RPBE on r²SCAN geometries predicts that solute Cu atoms in CoSi2 (Fm-3m) (rich limits set by the pure elements or spontaneous vacancies, ignoring other compounds) (remark: not checked against measurements; a lower, disordered structure isn't counted; this route is in doubt) has an equilibrium activation energy for diffusion by the interstitial mechanism, relative to its most stable site (Co-rich limit) of 2.64 eV and an equilibrium activation energy for diffusion by the interstitial mechanism, relative to its most stable site (Si-rich limit) of 3.34 eV.
optB88-vdW on rev-vdW-DF2 geometries predicts that an ordered monolayer of the aminosilane C12H29NSi (O-H* + R-SiMe2(NMe2) → O-SiMe2R* + HNMe2, R = octyl) on silanol-terminated alpha-quartz SiO2(0001) (9.7 OH nm⁻², all geminal) (3.25 molecules per nm², 2 per cell) (remark: this kind of calculation missed its lab check; such changes were mostly too negative) has a work function shift ΔΦ on coating (vacuum-level step, excluding band bending) of -1.41 eV.
harmonic transition-state theory on rev-vdW-DF2 gives SiH3SiHSiH3* → SiH3SiH* + SiH3* on Ni-terminated δ-Ni2Si(100) (lattice parameters b < a < c) (remark: this method missed its lab check on barriers; a bond is so stretched that an adsorbate may be little more than its pieces; the barrier may be too low, as DFT didn't follow the whole path; only an estimate, as no saddle converged) a base-10 logarithm of the forward reaction rate constant in s⁻¹ at 200 °C of 7.2, a base-10 logarithm of the forward reaction rate constant in s⁻¹ at 300 °C of 8.2 and a base-10 logarithm of the forward reaction rate constant in s⁻¹ at 400 °C of 8.9.
r²SCAN+rVV10//rev-vdW-DF2 gives Br loss from CH3Br* to give CH3* and Br* on Si-terminated C49-TiSi2(021) (a axis shortest, b axis longest) (remark: the same calculation in rev-vdW-DF2 missed its lab check) a reaction barrier measured from the adsorbed reactant of 0.65 eV and an apparent activation energy relative to the gas-phase reactant of 0.27 eV.
HSE06-D3(BJ) on r²SCAN+rVV10 geometries gives a bilayer van der Waals heterostructure of HfSe2 on GaSe in the antiparallel AbbA BaC configuration (sites lettered from the bottom, anions in capitals, strained to a common lattice) (remark: not checked against measurements) an electrostatic potential step Δφ across the slab (vacuum above minus below) of 9.0 mV.
transition-state theory on RPBE//r²SCAN+rVV10 predicts that the reaction Cl* + H* → HCl(g) (recombinative desorption; both atoms leave one Si atom) with both atoms from the first of two neighbouring top atoms that aren't dimerised (SiH-Cl and SiH-H) on Si(001)-2×1, otherwise covered with H, at −3.0% in-plane strain (2.22 nm² cell) (remark: r2SCAN+rVV10 missed its lab check on barriers) has a log k (base 10, s⁻¹), 400 °C of -2.1, a log k (base 10, s⁻¹), 600 °C of 1.6, a log k (base 10, s⁻¹), 800 °C of 3.9 and a log k (base 10, s⁻¹), 1000 °C of 5.5.
r²SCAN-D4//ωB97X-D3(BJ) predicts that the gas-phase dissociation InCl2(OtBu) → InCl(OtBu) + Cl (remark: not checked against measurements) has a BDE at 0 K of 3.63 eV.
LAK on r²SCAN geometries gives an O atom (bonded to 1 Ga and 3 Zn; 2.98 Å from the defect) at an O vacancy holding one H (charge +1; as H on metal; the missing O was bonded to 2 Ga and 1 Zn; nearest metals Ga at 1.7 Å, Zn at 2.9 Å, Ga at 3.0 Å, Zn at 3.4 Å and Zn at 3.4 Å) in amorphous gallium zinc oxide with an atomic Ga:Zn ratio of 1:2 (remark: such values missed their lab check; a learned potential made the glass; the sign means little, as η is near 1) a ¹⁷O C_Q of -3.23 MHz.
r²SCAN+rVV10 predicts that a freestanding ZrO2 membrane with (110) faces and 4 cation layers, derived from the centrosymmetric Pbcn polymorph (indexed on a 5.0 × 5.6 × 5.2 Å cell, with 3 H2O taken up on each face per 39 Å² cell) (remark: not checked against measurements; the Pbcn crystal isn't quite a minimum; it may have no barrier to the lower form; only metastable) has a separation of cation layers 1 and 2 (layer 1 outermost, mean of the two faces) of 3.628 angstrom and a separation of cation layers 2 and 3 (layer 1 outermost, mean of the two faces) of 3.663 angstrom.
ωB97M-V/SMD//B3LYP-D4 with no outer waters predicts that the monoanion [Si(C2H2O3)(OH)3]⁻ in water solution (trigonal bipyramidal, singlet, ligand bound by 1 alcohol O and 1 carboxyl O; ligand, in any protonation state: glycolate) has an IAO charge on Si of 1.87 e, an intrinsic atomic orbital charge on the glycolate ligand of -1.26 e, an average intrinsic atomic orbital (IAO) charge per OH ligand of -0.54 e and an intrinsic atomic orbital (IAO) charge of the most positive hydrogen of 0.405 e.
rev-vdW-DF2 gives CH2CHCHCH2_ads on ruthenium (10-11) an adsorption zero-point energy difference, adsorbed minus free state of -0.06 eV, a net adsorbate charge (Bader partitioning of the electron density) of -0.51 e, an adsorption-induced work function shift Δφ for a surface area of 0.93 nm² per adsorbate of -0.84 eV and a highest harmonic vibrational frequency of the adsorbate of 3047 cm⁻¹.
transition-state theory on rev-vdW-DF2//r²SCAN+rVV10 gives tricarbonyl(trimethylenemethane)ruthenium adsorbed on a full inhibitor layer of butylphosphonic acid (bound by BuPO3H2 + OH* → PC4H10O3* + H2O; 5.4 per nm²), less one molecule per cell, on amorphous Al2O3 with 7.2 OH/nm² (1.11 nm² cell, gas at 10 Pa) (remark: not checked against measurements; one patch of a glass that a learned potential made; the reference layer relaxed to a lower form; the slab has a lower form; with estimated vibrations) a log10 of the equilibrium fractional coverage of the molecular (non-dissociated) precursor state at 250 °C, ignoring its reactions of -9.3.
r²SCAN+rVV10 gives the (11-20) 180° domain wall in wurtzite CuBr (the armchair inversion boundary, at -3% biaxial strain across the polar axis) (remark: not checked against measurements; a lower form on the path isn't counted) a γDW of -16 mJ/m².
r2SCAN predicts that an O atom (bonded to 1 In, 1 Ga and 1 Zn; 3.67 Å from the defect) at an O vacancy holding one H (charge +1; as H on metal; the missing O was bonded to 2 In and 2 Zn; nearest metals In at 1.9 Å, In at 2.4 Å, Zn at 2.8 Å, Zn at 2.8 Å and Zn at 3.0 Å) in amorphous InGaZnO4 quenched at 270 K/ps (remark: such values missed their lab check; a learned potential made the glass) has a ¹⁷O C_Q of 5.02 MHz and an EFG tensor asymmetry of 0.19.
r²SCAN ΔSCF predicts that an In atom (neighbours O at 2.05, 2.14, 2.15, 2.19 and 2.19 Å; nearest metal Ga at 3.11 Å) in amorphous In-Ga oxide (In:Ga = 3:1) (defect-free, quenched sample 3) (remark: not checked against measurements; a learned potential made the glass) has a XPS chemical shift ΔEb of the In 3d level relative to its mean in the defect-free film of 0.35 eV.
RPBE//rev-vdW-DF2 gives the reaction COH* → CO* + H* on Ni(111) (remark: not checked against measurements) a reaction energy at infinite separation of the adsorbed species of -1.00 eV.
HSE06 on r²SCAN geometries predicts that a Ga atom (bonded to 4 O; 3.02 Å from the defect) at an O vacancy (charge +2; the missing O was bonded to 1 In and 3 Zn; nearest metals Zn at 2.2 Å, In at 2.4 Å, Zn at 2.8 Å, Ga at 3.0 Å and Zn at 3.0 Å) in non-crystalline In–Ga–Zn oxide with [In]:[Ga]:[Zn] = 1:3:6 (remark: such values missed their lab check; a learned potential made the glass; the sign means little, as η is near 1) has a gallium-71 quadrupolar coupling C_Q of -9.4 MHz.
rev-vdW-DF2 gives B substituting for one Mo atom at a depth of 1.1 Å in Si-terminated tetragonal MoSi2(112) (B relaxes off the site) (remark: this method missed its lab check on pure metals; metastable, as a structure with a displaced host atom lies lower; reference state: metastable, as the impurity lies lower away from the site) a solute segregation energy (zero at the corresponding site 5.0 Å deep, negative where this site is more stable) of -1.10 eV.
r2SCAN gives BaMg2Ge2 (I4/mmm) (r2SCAN structure) a (ρ₀λ)_a, constant mean free path of 63.9 ×10⁻¹⁶ Ω m², a resistivity–mean free path product for transport along c, constant-λ approximation of 60.3 ×10⁻¹⁶ Ω m² and a resistivity scaling figure of merit ρλ (constant-λ approximation, from orientation-averaged σ) of 62.6 ×10⁻¹⁶ Ω m².
ωB97M-V//PBE0-D3(BJ) predicts that the gas-phase reaction SiH2Br2 + NH3 → SiH2Br(NH2) + HBr (remark: not checked against measurements; the barrier from the reactants' complex may be much higher) has a Δ‡H (one step, 298 K, from separated reactants) of 23.9 kJ/mol, a one-step free-energy barrier at T = 298 K and p = 1 bar, measured from the isolated reactants of 69 kJ/mol, a one-step free-energy barrier at T = 500 K and p = 1 bar, measured from the isolated reactants of 100 kJ/mol and a one-step free-energy barrier at T = 700 K and p = 1 bar, measured from the isolated reactants of 132 kJ/mol.
ωB97M-V//PBE0-D3(BJ) predicts that the gas-phase reaction Zn(NMe2)2 → ZnH(NMe2) + MeN=CH2 (remark: not checked against measurements) has a reaction enthalpy at 298 K of 89.7 kJ/mol, a Gibbs energy change on reaction at 298 K and 1 bar of 40 kJ/mol, a Gibbs energy change on reaction at 500 K and 1 bar of 3 kJ/mol and a Gibbs energy change on reaction at 700 K and 1 bar of -35 kJ/mol.
B2GP-PLYP-D3(BJ)//ωB97X-D3(BJ) predicts that the gas-phase ion-pair formation e⁻ + AlCl(OEt) → Al(OEt)⁺ + Cl⁻ + e⁻ (remark: not checked against measurements) has a reaction threshold energy from thermochemistry at 0 K of 8.00 eV.
a collision-limit estimate on PBE0-D3(BJ) predicts that the gas-phase reaction ReO3(NEt2) → ReO3 + NEt2 (remark: not checked against measurements) has a log10 of an upper bound on the high-pressure rate constant in s⁻¹ at 200 °C of -19.2, a log10 of an upper bound on the high-pressure rate constant in s⁻¹ at 300 °C of -12.4 and a log10 of an upper bound on the high-pressure rate constant in s⁻¹ at 400 °C of -7.7.
LAK + Boltzmann transport with a constant mean free path gives WNiP2 (P63/mmc) (r2SCAN structure) (remark: the same calculation in r2SCAN missed its lab check) a 1/(e·abs(mean RH)) at 295 K of 1.79 ×10²² cm⁻³ and a μH(295 K) per nm of mean free path of 1.51 cm2/V·s.